First-principles data

According to PW91, lanthanum hafnium titanium oxide (La2HfTiO7) [Imma] has a La2Ti2O7–La2Hf2O7 mixing energy (Fd-3m endmembers as reference) of 3.131 meV atom⁻¹.